With HSE, we obtain for a substitutional Ir impurity at the Ge site in rutile germania (charge +1, spin 1, about D2h symmetry, nucleus: O with 2 Ge at 1.89 to 1.95 Å and 1 Ir at 1.93 Å, 1.93 Å from the atom with the most spin, mean of 4 alike) a ¹⁷O principal hyperfine coupling constant (smallest in magnitude) of 4.39 MHz, a ¹⁷O A-tensor eigenvalue of intermediate magnitude of 5.12 MHz, a ¹⁷O principal hyperfine coupling constant (largest in magnitude) of -30.2 MHz and a core contribution to the ¹⁷O Fermi contact term of 9.21 MHz. Calculations on the complex formed by a substitutional Mg impurity at the Zr site and a substitutional Si impurity at the Zr site in monoclinic zirconium dioxide (charge -1, spin 1/2, about C1 symmetry, nucleus: O with 3 Zr at 2.09 to 2.17 Å, 2.71 Å from the atom with the most spin) with HSE (remark: this charge is never the stable one) yield a ¹⁷O principal hyperfine coupling constant (smallest in magnitude) of -1.26 MHz, a ¹⁷O A-tensor eigenvalue of intermediate magnitude of -1.59 MHz, a ¹⁷O principal hyperfine coupling constant (largest in magnitude) of -20.4 MHz and a core contribution to the ¹⁷O Fermi contact term of 5.18 MHz. Calculations on the complex formed by a substitutional Zr impurity at the Si site and a K interstitial in α-quartz silica (P3₂21, #154) (charge 0, spin 1/2, about C1 symmetry, nucleus: O with 2 Si at 1.62 Å, 3.31 Å from the atom with the most spin) with HSE (remark: this charge is never the stable one) yield a ¹⁷O principal hyperfine coupling constant (smallest in magnitude) of -15.1 MHz, a ¹⁷O A-tensor eigenvalue of intermediate magnitude of -15.2 MHz, a ¹⁷O principal hyperfine coupling constant (largest in magnitude) of -17.5 MHz and a core contribution to the ¹⁷O Fermi contact term of 0.15 MHz. Calculations on Ag on In's site in bixbyite In2O3 (Ia-3) (charge +1, spin 1/2, on the In site with 6 O at a mean 2.18 Å, about Ci symmetry, nucleus: O with 3 In at 2.14 to 2.20 Å and 1 Ag at 2.24 Å, 2.24 Å from the atom with the most spin, mean of 2 alike) with HSE yield a ¹⁷O principal hyperfine coupling constant (smallest in magnitude) of -14.8 MHz, a ¹⁷O A-tensor eigenvalue of intermediate magnitude of -15.0 MHz, a ¹⁷O principal hyperfine coupling constant (largest in magnitude) of -140 MHz and a core contribution to the ¹⁷O Fermi contact term of 36.4 MHz.